Computed values

Formula & Symmetry & Case & Functional & Remark & Highest-frequency Γ mode without LO–TO splitting [1/cm] \\
\hline
Al2CS & R3m & uniaxial strain ∥ [1-100]: -1% & DFT-PBEsol & without LO-TO splitting & 732 \\